{"compound": "ordered Ta0.5Nb0.5Al3", "space_group": "Cmmm", "system": "neutral V_Nb, biaxial ε_∥ = -0.75% on (010) ≡ {001}_tet, 32 atoms/cell", "method": "PBE", "density of states within about 0.4 eV of the Fermi level [states/eV per atom]": 0.249}
{"compound": "InAlS3 (10-10)", "space_group": "P63/mmc", "system": "10.2 Å thick film", "method": "LDA", "electron affinity [eV]": 4.99}
{"compound": "ordered Sn0.25Ge0.75", "space_group": "R3m", "system": "In_Ge (next to 1 Ge and 3 Sn), 1 of 21 replaced", "method": "PET-MAD-S 1.6 (machine-learned potential)", "substitution energy [eV]": 0.56}
{"compound": "NaCl-type BaO", "system": "Cl_O, 1 of 16 replaced", "method": "r2SCAN+D3(BJ)", "remark": "doubtful: the moment doesn't fit the electron count, so bands are partly filled on this k-mesh", "net spin moment of the cell [μB]": 0.598, "largest spin moment on one atom [μB]": 0.007}
{"compound": "scheelite-type BaWO4", "space_group": "I41/a", "method": "SCAN", "calculated band gap [eV]": 5.12}
{"compound": "Co2Ni2Cu", "space_group": "Immm", "method": "MACE-MPA-0 (machine-learned potential)", "lowest optical phonon at the zone centre (negative if imaginary) [cm⁻¹]": 117.3}
{"compound": "Zn6Te4SSe", "space_group": "P-4m2", "method": "LDA", "mean electron mass [electron masses]": 0.09}
{"compound": "Ag9In2Sn", "space_group": "P2/m", "system": "neutral Ag vacancy (site 2 of 4), 24-atom cell, from the pure elements", "method": "PBEsol", "defect formation energy [eV]": 0.63}
{"compound": "AuCuI2 (11-20)", "space_group": "P3m1", "system": "4.4 Å thick film", "method": "PBE", "ionization potential [eV]": 4.95}
{"compound": "ZrPtSSe3", "space_group": "P3m1", "system": "neutral Zr vacancy, 24-atom cell", "method": "SCAN", "density of states within about 0.4 eV of the Fermi level [states/eV per atom]": 0.423}
{"compound": "Sb2Se3", "space_group": "Pnma", "method": "B3LYP", "calculated widest gap near the Fermi level [eV]": 1.752, "calculated gap between filled and empty levels [eV]": 1.752, "experiment": "band gap = 1.2 eV (orthorhombic, 0 K, approximate)"}
{"compound": "SnPtS4", "space_group": "P-3m1", "system": "Sb substituting for Sn, under +2% of biaxial strain in the (0001) plane, 1 in 4", "method": "r2SCAN+D3(BJ)-ATM+SOC", "substitution energy [eV]": 1.25}
{"compound": "cubic BaSnO3", "system": "Sr_Ba, 1 of 8 replaced", "method": "SCAN", "remark": "doubtful: it includes the strain energy of another functional's geometry", "substitution energy [eV]": -0.01}
{"compound": "Ga2PAs", "space_group": "P-4m2", "method": "PBE", "lattice constant a [Å]": 3.978, "lattice constant c [Å]": 11.24}
{"compound": "Cs4RhCuC4 (11-20)", "space_group": "P-3m1", "system": "8.4 Å thick film", "method": "PBEsol", "surface energy [J/m²]": 0.30}
{"compound": "ordered Zr0.5Ti0.5O2 (100)", "space_group": "Pmma", "system": "5.8 Å thick film", "method": "MACE-MPA-0 (machine-learned potential)", "surface energy [J/m²]": 0.63}